Calculated properties

fluorine-functionalized amorphous HfO2 at a coverage of 6.7 F/nm², tetrakis(dimethylamido)hafnium adsorbed, 1.19 nm² cell
functional: transition-state theory on r²SCAN+rVV10
remark: not checked against measurements; one patch of a glass that a learned potential made; the slab has a lower form
molecular desorption activation energy from the local Arrhenius slope at 250 °C: 2.74 eV
log10 of the pre-exponential factor for molecular desorption in s⁻¹ at 250 °C: 23.2
decadic logarithm of the molecular desorption rate constant in s⁻¹ at 150 °C: -9.4
decadic logarithm of the molecular desorption rate constant in s⁻¹ at 250 °C: -3.2
decadic logarithm of the molecular desorption rate constant in s⁻¹ at 350 °C: 1.1
decadic logarithm of the molecular desorption rate constant in s⁻¹ at 450 °C: 4.1

a-Al2O3 (7.2 OH/nm²), MoCl5 adsorbed on a full inhibitor layer of phenylphosphonic acid (bound by PhPO3H2 + OH* → PC6H6O3* + H2O; 3.6 per nm²), 1.11 nm² cell
functional: transition-state theory on r²SCAN+rVV10
remark: not checked against measurements; one patch of a glass that a learned potential made; the slab has a lower form; with estimated vibrations
molecular desorption activation energy from the local Arrhenius slope at 400 °C: 0.81 eV
log10 of the pre-exponential factor for molecular desorption in s⁻¹ at 400 °C: 16.5
decadic logarithm of the molecular desorption rate constant in s⁻¹ at 250 °C: 8.7
decadic logarithm of the molecular desorption rate constant in s⁻¹ at 400 °C: 10.5
decadic logarithm of the molecular desorption rate constant in s⁻¹ at 550 °C: 11.6

pristine TiN(100), tricarbonyl(1,3-cyclohexadiene)ruthenium adsorbed on a full inhibitor layer of ethanol (bound by EtOH → C2H5O* + ½ H2; 6.7 per nm²), less one molecule per cell,, 1.78 nm² cell
functional: transition-state theory on optB88-vdW//r²SCAN+rVV10
remark: not checked against measurements; with estimated vibrations
molecular desorption activation energy from the local Arrhenius slope at 250 °C: 0.74 eV
decadic logarithm of the molecular desorption rate constant in s⁻¹ at 150 °C: 9.2
decadic logarithm of the molecular desorption rate constant in s⁻¹ at 250 °C: 10.9
decadic logarithm of the molecular desorption rate constant in s⁻¹ at 350 °C: 12.0

uncovered cubic TaN(100) in a distorted form, trichloro(cyclopentadienyl)hafnium adsorbed, 1.54 nm² cell
functional: transition-state theory on r²SCAN+rVV10
remark: not checked against measurements; a structure isn't fully relaxed; its electronic state is in doubt; the ideal slab's distortion is peculiar to this cell
molecular desorption activation energy from the local Arrhenius slope at 250 °C: 3.57 eV
log10 of the pre-exponential factor for molecular desorption in s⁻¹ at 250 °C: 19.4
decadic logarithm of the molecular desorption rate constant in s⁻¹ at 150 °C: -23.1
decadic logarithm of the molecular desorption rate constant in s⁻¹ at 250 °C: -15.0
decadic logarithm of the molecular desorption rate constant in s⁻¹ at 350 °C: -9.5
decadic logarithm of the molecular desorption rate constant in s⁻¹ at 450 °C: -5.5

bare Cu(111), triethylaluminium adsorbed on a full inhibitor layer of aniline (bound by aniline → C6H6N* + ½ H2; 5.4 per nm²), less one molecule per cell,, 1.48 nm² cell
functional: transition-state theory on r²SCAN+rVV10
remark: not checked against measurements; with estimated vibrations
molecular desorption activation energy from the local Arrhenius slope at 250 °C: 0.61 eV
log10 of the pre-exponential factor for molecular desorption in s⁻¹ at 250 °C: 17.5
decadic logarithm of the molecular desorption rate constant in s⁻¹ at 150 °C: 10.2
decadic logarithm of the molecular desorption rate constant in s⁻¹ at 250 °C: 11.6
decadic logarithm of the molecular desorption rate constant in s⁻¹ at 350 °C: 12.6

amorphous MoO3 surface bearing 4.1 OH groups per square nanometer, a model of the native oxide on Mo metal, MoO2Cl2 adsorbed on a full inhibitor layer of ethanol (bound by EtOH + OH* → C2H5O* + H2O; 3.4 per nm²), less one molecule per cell,, 1.46 nm² cell
functional: transition-state theory on optB88-vdW//r²SCAN+rVV10
remark: not checked against measurements; one patch of a glass that a learned potential made; with estimated vibrations
molecular desorption activation energy from the local Arrhenius slope at 400 °C: 0.94 eV
decadic logarithm of the molecular desorption rate constant in s⁻¹ at 250 °C: 9.0
decadic logarithm of the molecular desorption rate constant in s⁻¹ at 400 °C: 11.1
decadic logarithm of the molecular desorption rate constant in s⁻¹ at 550 °C: 12.3

(0001) surface of wurtzite CoO bearing 5.7 bridging OH groups per square nanometre, representing cobalt native oxide, MoCl5 adsorbed on a full inhibitor layer of 3-hexyne (bound by hexyne + H* → C6H11*; 2.8 per nm²), less one molecule per cell,, 1.40 nm² cell
functional: transition-state theory on r²SCAN+rVV10
remark: not checked against measurements; with estimated vibrations
molecular desorption activation energy from the local Arrhenius slope at 400 °C: 3.05 eV
log10 of the pre-exponential factor for molecular desorption in s⁻¹ at 400 °C: 17.7
decadic logarithm of the molecular desorption rate constant in s⁻¹ at 250 °C: -11.7
decadic logarithm of the molecular desorption rate constant in s⁻¹ at 400 °C: -5.1
decadic logarithm of the molecular desorption rate constant in s⁻¹ at 550 °C: -1.0

amorphous WO3 with 4.1 OH/nm² (model of the native oxide on W), MoCl5 adsorbed on a full inhibitor layer of acetic acid (bound by AcOH + OH* → C2H3O2* + H2O; 3.4 per nm²), less one molecule per cell,, 1.46 nm² cell
functional: transition-state theory on optB88-vdW//r²SCAN+rVV10
remark: not checked against measurements; one patch of a glass that a learned potential made; with estimated vibrations
molecular desorption activation energy from the local Arrhenius slope at 400 °C: 1.09 eV
decadic logarithm of the molecular desorption rate constant in s⁻¹ at 250 °C: 7.0
decadic logarithm of the molecular desorption rate constant in s⁻¹ at 400 °C: 9.4
decadic logarithm of the molecular desorption rate constant in s⁻¹ at 550 °C: 10.9

(110)-oriented W with a (2×1) superstructure of O in threefold hollows (one O per two surface W atoms), MoOCl4 adsorbed, 1.13 nm² cell
functional: transition-state theory on r²SCAN+rVV10
remark: not checked against measurements; a structure isn't fully relaxed; includes a rearrangement of the surface
molecular desorption activation energy from the local Arrhenius slope at 250 °C: 2.85 eV
log10 of the pre-exponential factor for molecular desorption in s⁻¹ at 250 °C: 18.6
decadic logarithm of the molecular desorption rate constant in s⁻¹ at 150 °C: -15.4
decadic logarithm of the molecular desorption rate constant in s⁻¹ at 250 °C: -8.9
decadic logarithm of the molecular desorption rate constant in s⁻¹ at 350 °C: -4.5
decadic logarithm of the molecular desorption rate constant in s⁻¹ at 450 °C: -1.3

bare Mo(110), MoCl5 adsorbed on a full inhibitor layer of iodoethane (bound by EtI → C2H5* + I*; 2.6 per nm²), 1.54 nm² cell
functional: transition-state theory on rev-vdW-DF2//r²SCAN+rVV10
remark: not checked against measurements; the inhibitors move aside, over an unknown barrier; with estimated vibrations
molecular desorption activation energy from the local Arrhenius slope at 400 °C: 3.70 eV
decadic logarithm of the molecular desorption rate constant in s⁻¹ at 250 °C: -17.6
decadic logarithm of the molecular desorption rate constant in s⁻¹ at 400 °C: -9.6
decadic logarithm of the molecular desorption rate constant in s⁻¹ at 550 °C: -4.6

amorphous Si3N4 functionalized with fluorine at 4.3 atoms/nm² and NH at 4.3 groups/nm², tetrakis(ethylmethylamido)hafnium adsorbed, 1.16 nm² cell
functional: transition-state theory on r²SCAN+rVV10
remark: not checked against measurements; crowded by its periodic images; one patch of a glass that a learned potential made; the slab has a lower form
molecular desorption activation energy from the local Arrhenius slope at 250 °C: 1.14 eV
log10 of the pre-exponential factor for molecular desorption in s⁻¹ at 250 °C: 21.5
decadic logarithm of the molecular desorption rate constant in s⁻¹ at 150 °C: 8.0
decadic logarithm of the molecular desorption rate constant in s⁻¹ at 250 °C: 10.6
decadic logarithm of the molecular desorption rate constant in s⁻¹ at 350 °C: 12.3

bare Pt(111), (cyclopentadienyl)tris(dimethylamido)hafnium adsorbed, 1.07 nm² cell
functional: transition-state theory on optB88-vdW//r²SCAN+rVV10
remark: not checked against measurements; its electronic state is in doubt
molecular desorption activation energy from the local Arrhenius slope at 250 °C: 2.61 eV
decadic logarithm of the molecular desorption rate constant in s⁻¹ at 150 °C: -7.7
decadic logarithm of the molecular desorption rate constant in s⁻¹ at 250 °C: -1.7
decadic logarithm of the molecular desorption rate constant in s⁻¹ at 350 °C: 2.3
decadic logarithm of the molecular desorption rate constant in s⁻¹ at 450 °C: 5.1

pristine W-terminated WC(0001) surface, MoCl5 adsorbed on a full inhibitor layer of (dimethylamino)trimethylsilane (bound by SiMe3(NMe2) → SiC4H12N* + CH3*; 1.1 per nm²), 0.88 nm² cell
functional: transition-state theory on optB88-vdW//r²SCAN+rVV10
remark: not checked against measurements; with estimated vibrations
molecular desorption activation energy from the local Arrhenius slope at 400 °C: 3.44 eV
decadic logarithm of the molecular desorption rate constant in s⁻¹ at 250 °C: -14.1
decadic logarithm of the molecular desorption rate constant in s⁻¹ at 400 °C: -6.7
decadic logarithm of the molecular desorption rate constant in s⁻¹ at 550 °C: -2.0

bare Ru(0001) surface, bis(cyclopentadienyl)dimethylhafnium adsorbed on a full inhibitor layer of acetylacetone (enol) (bound by Hacac → C5H7O2* + ½ H2; 2.5 per nm²), less one molecule per cell,, 1.57 nm² cell
functional: transition-state theory on rev-vdW-DF2//r²SCAN+rVV10
remark: not checked against measurements; with estimated vibrations
molecular desorption activation energy from the local Arrhenius slope at 250 °C: 1.12 eV
decadic logarithm of the molecular desorption rate constant in s⁻¹ at 150 °C: 7.0
decadic logarithm of the molecular desorption rate constant in s⁻¹ at 250 °C: 9.6
decadic logarithm of the molecular desorption rate constant in s⁻¹ at 350 °C: 11.3

amorphous InGaZnO4 with 6.9 OH per nm², tetrakis(tert-butoxo)hafnium adsorbed, 2.33 nm² cell
functional: transition-state theory on HSE06-D3(BJ)//r²SCAN+rVV10
remark: not checked against measurements; includes a rearrangement of the surface; one patch of a glass that a learned potential made; the adsorbed molecule has a nearly broken bond; the slab has a lower form
molecular desorption activation energy from the local Arrhenius slope at 250 °C: 2.55 eV
decadic logarithm of the molecular desorption rate constant in s⁻¹ at 150 °C: -7.8
decadic logarithm of the molecular desorption rate constant in s⁻¹ at 250 °C: -2.0
decadic logarithm of the molecular desorption rate constant in s⁻¹ at 350 °C: 2.0
decadic logarithm of the molecular desorption rate constant in s⁻¹ at 450 °C: 4.8

pristine NiAl(110), MoO2Cl2 adsorbed on a full inhibitor layer of butanethiol (bound by BuSH → C4H9S* + ½ H2; 6.5 per nm²), 0.92 nm² cell
functional: transition-state theory on r²SCAN+rVV10
remark: not checked against measurements; with estimated vibrations
molecular desorption activation energy from the local Arrhenius slope at 400 °C: 0.47 eV
log10 of the pre-exponential factor for molecular desorption in s⁻¹ at 400 °C: 16.4
decadic logarithm of the molecular desorption rate constant in s⁻¹ at 250 °C: 11.8
decadic logarithm of the molecular desorption rate constant in s⁻¹ at 400 °C: 12.9

a-SiO2 (4.1 OH/nm²), triisobutylaluminium adsorbed on a full inhibitor layer of (dimethylamino)trimethylsilane (bound by SiMe3(NMe2) + H* → SiC3H9* + C2H7N; 2.8 per nm²), less one molecule per cell,, 1.45 nm² cell
functional: transition-state theory on rev-vdW-DF2//r²SCAN+rVV10
remark: not checked against measurements; one patch of a glass that a learned potential made; the slab has a lower form; with estimated vibrations
molecular desorption activation energy from the local Arrhenius slope at 250 °C: 0.84 eV
decadic logarithm of the molecular desorption rate constant in s⁻¹ at 150 °C: 10.8
decadic logarithm of the molecular desorption rate constant in s⁻¹ at 250 °C: 12.8

bare Ta(110), tricarbonyl(trimethylenemethane)ruthenium adsorbed, 1.23 nm² cell
functional: transition-state theory on rev-vdW-DF2//r²SCAN+rVV10
remark: this method missed its lab check on desorption; the adsorbed molecule has a nearly broken bond
molecular desorption activation energy from the local Arrhenius slope at 250 °C: 7.15 eV
decadic logarithm of the molecular desorption rate constant in s⁻¹ at 150 °C: -64.9
decadic logarithm of the molecular desorption rate constant in s⁻¹ at 250 °C: -48.6
decadic logarithm of the molecular desorption rate constant in s⁻¹ at 350 °C: -37.5
decadic logarithm of the molecular desorption rate constant in s⁻¹ at 450 °C: -29.6

GaN(0001), with OH on three in four of the top Ga atoms and H2O on the rest, MoF6 adsorbed, 1.05 nm² cell
functional: transition-state theory on r²SCAN+rVV10
remark: not checked against measurements; includes a surface proton's move; the polar slab has an unscreened field; the slab has a lower form
molecular desorption activation energy from the local Arrhenius slope at 250 °C: 1.68 eV
log10 of the pre-exponential factor for molecular desorption in s⁻¹ at 250 °C: 19.0
decadic logarithm of the molecular desorption rate constant in s⁻¹ at 150 °C: -1.0
decadic logarithm of the molecular desorption rate constant in s⁻¹ at 250 °C: 2.9
decadic logarithm of the molecular desorption rate constant in s⁻¹ at 350 °C: 5.4
decadic logarithm of the molecular desorption rate constant in s⁻¹ at 450 °C: 7.3

hydroxylated (0001) surface of wurtzite ZnO with 5.6 bridging OH groups per nm², bis(cyclopentadienyl)ruthenium adsorbed, 1.08 nm² cell
functional: transition-state theory on r²SCAN+rVV10
remark: not checked against measurements; the polar slab has an unscreened field
molecular desorption activation energy from the local Arrhenius slope at 250 °C: 0.71 eV
log10 of the pre-exponential factor for molecular desorption in s⁻¹ at 250 °C: 16.1
decadic logarithm of the molecular desorption rate constant in s⁻¹ at 150 °C: 7.7
decadic logarithm of the molecular desorption rate constant in s⁻¹ at 250 °C: 9.3
decadic logarithm of the molecular desorption rate constant in s⁻¹ at 350 °C: 10.4
decadic logarithm of the molecular desorption rate constant in s⁻¹ at 450 °C: 11.1

hydroxylated hexagonal La2O3(0001) (10.0 OH/nm²), tricarbonyl(2,3-dimethylbutadiene)ruthenium adsorbed, 1.20 nm² cell
functional: transition-state theory on HSE06-D3(BJ)//r²SCAN+rVV10
remark: not checked against measurements; the slab has a lower form; the surface has many forms, and lower ones may exist
molecular desorption activation energy from the local Arrhenius slope at 250 °C: 0.92 eV
decadic logarithm of the molecular desorption rate constant in s⁻¹ at 150 °C: 7.0
decadic logarithm of the molecular desorption rate constant in s⁻¹ at 250 °C: 9.1
decadic logarithm of the molecular desorption rate constant in s⁻¹ at 350 °C: 10.5
decadic logarithm of the molecular desorption rate constant in s⁻¹ at 450 °C: 11.5

AlN(0001), with NH2 on three in four of the top Al atoms and NH3 on the rest, carrying the product of Mo(MeCp)(CO)2(NO) → Mo(MeCp)(CO)(NO)* + CO, H2 adsorbed, 1.00 nm² cell
functional: transition-state theory on ωB97M-V//r²SCAN+rVV10
remark: not checked against measurements; the polar slab has an unscreened field
molecular desorption activation energy from the local Arrhenius slope at 250 °C: 0.03 eV
decadic logarithm of the molecular desorption rate constant in s⁻¹ at 150 °C: 12.1
decadic logarithm of the molecular desorption rate constant in s⁻¹ at 250 °C: 12.1
decadic logarithm of the molecular desorption rate constant in s⁻¹ at 350 °C: 12.2
decadic logarithm of the molecular desorption rate constant in s⁻¹ at 450 °C: 12.2

bare (001) surface of tetragonal β-Mo2N-type W2N, MoO2Cl2 adsorbed on a full inhibitor layer of (dimethylamino)trimethylsilane (bound by SiMe3(NMe2) → SiC5H14N* + ½ H2; 2.0 per nm²), less one molecule per cell,, 1.46 nm² cell
functional: transition-state theory on optB88-vdW//r²SCAN+rVV10
remark: not checked against measurements; a better pose may have been missed; its electronic state is in doubt; the slab has a lower form; with estimated vibrations
molecular desorption activation energy from the local Arrhenius slope at 400 °C: 5.10 eV
decadic logarithm of the molecular desorption rate constant in s⁻¹ at 250 °C: -29.7
decadic logarithm of the molecular desorption rate constant in s⁻¹ at 400 °C: -18.7
decadic logarithm of the molecular desorption rate constant in s⁻¹ at 550 °C: -11.8

clean (111) face of CoSi2 exposing a Si-Co-Si triple layer, tetrakis(dimethylamido)hafnium adsorbed on a full inhibitor layer of aniline (bound by aniline → C6H6N* + H*; 3.6 per nm²), less one molecule per cell,, 1.10 nm² cell
functional: transition-state theory on rev-vdW-DF2//r²SCAN+rVV10
remark: not checked against measurements; with estimated vibrations
molecular desorption activation energy from the local Arrhenius slope at 250 °C: 0.70 eV
decadic logarithm of the molecular desorption rate constant in s⁻¹ at 150 °C: 10.7
decadic logarithm of the molecular desorption rate constant in s⁻¹ at 250 °C: 12.3